Calculated properties

Crystal, Space group, Case, Theory, Remark, Result, expt.
VFe, "Pm-3m, No. 221", with the lattice vectors of VRu, WC, -, density of states within about 0.2 eV of the Fermi energy 1.219 states/eV per atom; avg. Fermi velocity v_F 2.951 10⁵ m/s; spin polarisation near the Fermi level 56.90 %; highest spin moment of any atom 1.382 μ_B, "unstrained VFe (CsCl type, ordered, Pm-3m): ordered moment = 1.14 μB (for Fe, approximate, derived from sublattice moments of 80% ordered sample)"
Cs4BaBr6, R-3c, +3.6% uniaxial strain along [11-20], r2SCAN meta-GGA, doubtful, orientationally averaged effective hole mass (harmonic average) 2.257 mₑ, -